transition-state theory on r2SCAN+rVV10 (no better than guessing on published processes) run on bare Ru(0001) vs. methylated a-SiO2 as a SiOCH model (2.8 nm⁻² Si-CH3, 1.4 nm⁻² OH), initial uptake of bis(cyclopentadienyl)ruthenium after the inhibitor butanal (100 Pa; a full layer wherever it stays), precursor gas at 10 Pa (remark: this method missed its lab check on sticking probabilities; first steps on ideal surfaces, not a film's selectivity; one patch of a glass that a learned potential made; the slab may have a lower form; this approach missed its lab check on selectivity; uptake on Ru(0001) may be too high; uptake on SiOCH may be too low) finished: orders of magnitude by which uptake on Ru(0001) is faster than on SiOCH at 150 °C = 7.5, orders of magnitude by which uptake on Ru(0001) is faster than on SiOCH at 250 °C = 5.2, orders of magnitude by which uptake on Ru(0001) is faster than on SiOCH at 350 °C = 3.6